Computed values

## ferroelectric orthorhombic HfO2, H at an interstitial site complexed with C at the O position (H_{i}–C_{O}), net charge -1, oxygen site of coordination number 4, defect symmetry C1
HSE06 at r²SCAN's lattice results
d(H–C) at the defect: 1.098 angstrom

## 4H-SiC, H at an interstitial site complexed with vanadium at the Si position, 4H, q = 0, Cs symmetry
RPBE at r²SCAN's lattice results
d(H–C) at the defect: 1.126 angstrom

## sinoite (Si2N2O), H at an interstitial site complexed with C at the N position (H_{i}–C_{N}), defect charge 0, C1 point symmetry
HSE06 at r²SCAN's lattice results
d(H–C) at the defect: 1.103 angstrom

## diamond (C), H at an interstitial site complexed with substitutional N (H_{i}–N_{C}), trigonal C_3v center, charge q = 0
PBEsol at r²SCAN's lattice results
d(H–C) at the defect: 1.053 angstrom
d(N–H) at the defect: 1.290 angstrom